We ran PBEsol on CuAgGeS3 (P1) and found that its energy of mixing from Cu2GeS3 and Ag2GeS3 in the Cc structure is 6.588 meV/atom.